DFT results

splitting of chemisorbed SiFI3 into adsorbed SiI3 and a fluorine adatom on Si-terminated Mo5Si3(110) by harmonic transition-state theory on rev-vdW-DF2 (remark: this method missed its lab check on barriers; the path may rise further; only an estimate, as no saddle converged; further bonds break past the saddle) → log10 of the rate constant of the forward reaction in s⁻¹ at 200 °C 12.0, log10 of the rate constant of the forward reaction in s⁻¹ at 300 °C 12.0, log10 of the rate constant of the forward reaction in s⁻¹ at 400 °C 12.1, lg(k_rev/s⁻¹) at 300 °C, site-normalised, unit coverages 1.8, base-10 logarithm of the reactive sticking coefficient at 300 °C 0.0
wurtzite aluminum nitride in P63mc, nearest-neighbor Ti_Al–Zn_Al pair, charge -1, spin 1/2, about Cs symmetry, nucleus: N with 2 Al at 1.84 Å, 1 Ti at 1.90 Å and 1 Zn at 2.05 Å, 1.9 Å from the atom with the most spin by DD-PBE0 on HSE06 geometries → a_iso(¹⁴N) -3.59 MHz, nitrogen-14 anisotropic hyperfine parameter (A∥ − a)/2 -0.42 MHz, e²Qq/h (¹⁴N) -1.23 MHz, net unpaired spin inside the atomic Voronoi polyhedron -0.009 electrons
Ba-substituted Pbca Hf0.25Zr0.75O2 (antipolar orthorhombic), Ba/(all cations) = 3.12%, compensating O vacancy site fraction = 1.56%, zero pressure, one Zr24Hf7BaO63 SQS by PBEsol (remark: not checked against measurements) → energy difference from the polar Pca2_1 phase, E − E(Pca2_1) -12.7 meV per formula unit
AlH3(N(CH3)3)* → AlH2(N(CH3)3)* + H* on Ru(0001) precovered with 9.8 O per nm², A = 1.02 nm² by rev-vdW-DF2 (remark: this method missed its lab check on clean surfaces' barriers; it may split as it lands; the layer rearranges into a higher form than its reference, and a lower one may exist) → transition-state energy relative to the adsorbed reactant 0.58 eV
intermediate in the aqueous cleavage of the Si-H bond of Si(GeH3)3-H (a cluster model of SiGe) by F⁻ with NH4⁺, 3 further explicit waters, etchant at 1 mol/L, its parts already together, associative path; at this point: adduct by ωB97M-V/SMD//B3LYP-D4 → Wiberg bond index (WBI) for the Si-H bond to the departing group 0.90, q_IAO(central Si) 0.50 e, leaving-hydrogen IAO charge -0.15 e, WBI(Si–F, new bond) 0.30
zinc-blende ZnS, Ga_Zn, μi = μi(pure element) for every species by rev-vdW-DF2 with HSE06 band edges (remark: not checked against measurements) → formation energy with the Fermi level at midgap 0.45 eV, energetically most favorable charge state, Fermi level halfway between VBM and CBM 1 e
a-In–Ga–Zn–O with cation ratio In:Ga:Zn = 3:1:1, O atom (neighbours Zn at 2.01 Å (which has 4 O), In at 2.12 Å (5 O), In at 2.15 Å (5 O), In at 2.18 Å (5 O)), defect-free, melt-quenched sample 6, broadened by 1 eV, energy scale aligned to the experimental peak of ZnO by LAK with a full core hole on r²SCAN geometries (remark: not checked against measurements; a learned potential made the glass) → O K-edge XAS peak cross-section (1st of 2 peaks) 1.22 Mb, O K-edge XANES peak height (absolute cross section, 2nd of 2 peaks) 0.64 Mb
Bi at the fcc Cu Σ19(331)[1-10] symmetric tilt grain boundary, solute coverage of one atom per 1.11 nm² by RPBE (remark: the same calculation in r2SCAN missed its lab check) → solute segregation energy to the lowest-energy site from a substitutional site in bulk Cu (negative if bound) -0.79 eV
Y dissolved interstitially in a-SiCN:H with 21% H, q = 0, average of the lowest-energy sites of the cells by PBEsol on r²SCAN geometries (remark: not checked against measurements; the glass is a bond-switching model; the guest binds to a flaw of the glass in some cells; the glass settled further in some cells) → incorporation energy with respect to bulk Y -1.44 eV, solution energy (atomic Y reference) -6.05 eV
clean Al(111), ordered monolayer of the phosphonic acid C11H25O4P (R-PO(OH)2 → RPO3H* + ½ H2, R = 11-hydroxyundecyl), 4.84 molecules/nm², 1 per cell by optB88-vdW on rev-vdW-DF2 geometries (remark: not checked against measurements; a thicker slab binds a little more weakly) → per-molecule reaction energy ΔEr (from the uncoated surface and gaseous reactant, ΔEr < 0 favorable) -3.91 eV
the reaction AlH2I* → AlHI* + H* on Al-terminated D023-ZrAl3(110) by RPBE//rev-vdW-DF2 (remark: this method puts whole depositions too far uphill) → reaction energy at infinite separation of the adsorbed species 0.16 eV
monoclinic zirconia, N_O, 3-fold Zr-coordinated O site, mean distance 2.09 Å, total magnetic moment 1 μB for q = +2 and 0 μB for q = +1, metastable configuration for q = +1 by HISS (remark: it has rearranged away from the named sites; one charge is never the lowest (negative U); such values missed their lab check) → vertical luminescence energy for conduction-band electron capture, initial defect charge +2 1.96 eV, vertical optical ionization energy, electron to the conduction band, initial charge state +1 5.14 eV